First-principles data

B4 Fe3 Ni1 in Imm2, -3% strain applied along the [001] axis / MACE-MPA-0 (machine-learned potential) / E(ε) − E(0) 7.899 meV/atom / uniaxial tensile stress (negative in compression) -10.75 GPa